Task: estimate the r²SCAN with HSE06 band edges result for a NiSi2/BeTe(001) Schottky junction (remark: this method failed a lab check: a barrier's change between two contacts on one III–V crystal; this method failed a lab check: a barrier's change between two nitrides or other such compounds on Si or Ge).
Answer: electron barrier 1.42 eV and hole barrier 0.987 eV

Q: What does r2SCAN meta-GGA give for a ZrSi2/GaP(110) Schottky junction?
A: The interface energy is 0.557 J/m².

Q: What does DFT (PBEsol) give for SrCo2O4 [Pnma, #62]?
A: The net magnetic moment is 0.0 μB per atom.

Q: What does HSE06 with spin–orbit coupling give for the interface of In0.625Al0.375As with In0.1875Ga0.8125As0.1875Sb0.8125, pseudomorphic on InP(001)?
A: The electron barrier from the first layer into the second is 0.225 eV, the hole barrier from the first layer into the second is -0.935 eV, the computed first layer's gap is 1.15 eV and the computed second layer's gap is 0.438 eV.

Task: estimate the r²SCAN+rVV10 with HSE06 band edges result for cubic ScS(100) on rhombohedral GeTe(11-20) (remark: this method failed a lab check: a barrier's change between two metals on one substrate).
Answer: electron barrier 0.495 eV

Task: estimate the r²SCAN+rVV10 with HSE06 band edges result for tetragonal BaTiO3(100)/cubic BaSnO3(100).
Answer: valence offset (film less substrate) 0.325 eV and conduction offset (film less substrate) 1.02 eV

Task: estimate the r²SCAN+rVV10 result for fcc Al(111) on top of trigonal MgI2(01-11), coincidence cell 4 (remark: this method failed a lab check: work of separation).
Answer: work of separation 0.277 J/m²

Q: What does r²SCAN+rVV10 with HSE06 band edges give for cubic BaSnO3(100)/cubic SrO(100)?
A: The valence offset (film less substrate) is 0.671 eV and the conduction offset (film less substrate) is -1.52 eV.

Q: What does r²SCAN+rVV10 give for cubic VN(100) on top of orthorhombic CoAsS(010)?
A: The shortest distance across is 2.51 Å and the interface dipole is -1.33 eV.

Q: What does r²SCAN+rVV10 give for C15 NdPt2(100) on top of cubic CaS(100)?
A: The shortest distance across is 2.44 Å and the interface dipole is 1.30 eV.

Q: What does r²SCAN+rVV10 with HSE06 band edges give for Mo0.75W0.25Se2 on MoSeS?
A: The electron barrier from the lower sheet into the upper is 0.577 eV.

Q: What does r2SCAN meta-GGA give for HfO2 [P42/nmc, #137]?
A: The net magnetic moment is 0.0 μB per atom.

Q: What does r²SCAN+rVV10 give for cubic BaF2(111) on top of fluorite ThO2(111)?
A: The work of separation is 0.593 J/m², the shortest distance across is 2.34 Å and the interface dipole is -0.783 eV.

Q: What does HSE06 with spin–orbit coupling give for In0.1875Ga0.8125As0.625Sb0.375/Al0.5Ga0.5As0.4375Sb0.5625 on InP(001)?
A: The electron barrier from the first layer into the second is 0.707 eV, the hole barrier from the first layer into the second is 0.129 eV, the computed first layer's gap is 0.552 eV and the computed second layer's gap is 1.39 eV.

Q: What does r²SCAN+rVV10 with HSE06 band edges give for antifluorite Ir2P(110) on hexagonal AlN(11-20) (remark: this method failed a lab check: a barrier's change between two metals on one substrate)?
A: The electron barrier is 3.03 eV and the hole barrier is 2.61 eV.

Q: What does r2SCAN meta-GGA give for ScTaB3 [Cmcm, #63]?
A: The bulk modulus is 241 GPa.

Q: What does r²SCAN+rVV10 give for Fm-3m NbC(100) on I4/mcm CuAl2(110)?
A: The work of separation is 1.68 J/m², the shortest distance across is 2.07 Å and the contact potential is -0.735 eV.

Task: estimate the r²SCAN+rVV10 result for rhombohedral PdCoO2(0001) on top of antifluorite K2Te(111).
Answer: shortest distance across 2.65 Å and interface dipole 3.28 eV

Task: estimate the r²SCAN+rVV10 with HSE06 band edges result for Fm-3m K2Te(110) on Fm-3m Rb2Se(110), fit 2.
Answer: valence offset (film less substrate) 0.262 eV and conduction offset (film less substrate) 0.412 eV

Task: estimate the r²SCAN+rVV10 with HSE06 band edges result for P-1 In4Sn3O12(100) on C2/m AlNbO4(110).
Answer: valence offset (film less substrate) -0.0351 eV and conduction offset (film less substrate) -2.37 eV

Q: What does r²SCAN+rVV10 with HSE06 band edges give for hexagonal NbN(10-11) on orthorhombic AlGaN2(010) [wurtzite (10-10)] (remark: this method failed a lab check: a barrier's change between two metals on one substrate)?
A: The electron barrier is 1.71 eV and the hole barrier is 2.68 eV.

Task: estimate the r²SCAN+rVV10 with HSE06 band edges result for bcc Cr(100) on cubic MgAl2O4(100), coincidence cell 2 (remark: this method failed a lab check: a barrier's change between two metals on one substrate).
Answer: electron barrier 3.06 eV and hole barrier 4.21 eV

Q: What does r²SCAN+rVV10 give for rhombohedral PdCoO2(0001) on top of hexagonal BaAg5(0001)?
A: The work of separation is 3.38 J/m², the shortest distance across is 2.17 Å and the contact potential is 4.82 eV.

Task: estimate the r²SCAN+rVV10 with HSE06 band edges result for orthorhombic CaZrO3(010)/cubic Si(110).
Answer: valence offset (film less substrate) -3.72 eV and conduction offset (film less substrate) 0.802 eV